Simulation summary

| Compound | Space group | Method | Result |
|---|---|---|---|
| monoclinic RhMn3Hf4 | P2/m | DFT-r2SCAN | resistivity × MFP, worst axis 36.0 ×10⁻¹⁶ Ω m² |
| tetragonal MnRh2Si | P4/mmm | DFT-r2SCAN | principal component of the electric field gradient at the rhodium site -3.89 ×10²¹ V/m²; electric field gradient asymmetry η at the rhodium nucleus 0.27; principal component of the electric field gradient at the manganese site -2.93 ×10²¹ V/m²; electric field gradient asymmetry η at the manganese nucleus 0.00; abs(C_Q) for Mn 23.4 MHz; position of the highest-frequency peak in the manganese NQR spectrum 7.02 MHz |
| BaAsS3 | P21/c | r2SCAN+rVV10 | conduction-band density-of-states effective mass 5.5 m_0; N_c at room temperature 3.2e+20 cm^-3; energy offset of the second conduction band from the first 0.00 eV; hole effective mass m_h* 2.2 m_0; m*_DOS,h 4.3 m_0; effective density of states in the valence band at room temperature 2.2e+20 cm^-3 |
| orthorhombic Al4Sr10Si6O | Immm | DFT-r2SCAN | λ at the reflectance dip 420 nm; dip reflectance 37 % |
| AgTiF6 | P-1 | DFT-r2SCAN | minimum Ti–F interatomic distance 1.83 Å; minimum Ag–F interatomic distance 2.11 Å |
| monoclinic Al2GaScO6 | C2/c | r2SCAN shifted to the HSE06 gap | refractive index n at 589 nm for polarisation normal to (100) 1.79; refractive index at 589 nm for light polarized along b 1.84; refractive index n_c at 589 nm 1.84 |
| orthorhombic CuLuB5O10 | Ibam | r2SCAN+U | magnetic moment 0.1 μ_B/atom |
| monoclinic BiY6Te5 | C2/m | r2SCAN+rVV10 | L* 48; a* coordinate in CIELAB color space 5; colour coordinate b* -14; metric chroma C*_ab 15 |